DFT results

Formula; Symmetry; Theory; Volume [Å³/atom]
Ba2Sr(BO3)2; C2/c; r²SCAN0; 15.2
Ba5C24F8; P3; DFT (r2SCAN); 13.3
NbV3O4(AsO4)4; P4; r²SCAN+rVV10; 11.6
YInSnTe3; P3m1; r²SCAN+rVV10; 33.0
Be2Hf7O16; Fm-3m; DFT (r2SCAN); 11.3
Sr8Zr3TiGe4O24; Pm-3m; PBE0; 12.1
KP3; R3; hybrid DFT (HSE06); 32.4
La2BiTh2O3NTe; Pmm2; hybrid DFT (HSE06); 22.0
DyScSb2; R-3m; r²SCAN+rVV10; 27.2
Sr3Nb4O9; C2/m; DFT (PBEsol); 14.5
Li4Cu2NbVS8; P-4m2; hybrid DFT (HSE06); 24.8
Ni4Be8Ge; I4/m; DFT (r2SCAN); 9.0
Ca3PbS4; I4/mmm; r²SCAN+rVV10; 23.8
CsGaP; P4_2/mcm; DFT (r2SCAN); 47.9
BaLaNbVO6; P-42_1m; DFT (r2SCAN); 13.0
Y9CdTaMo5O32; P2; DFT (PBEsol); 12.4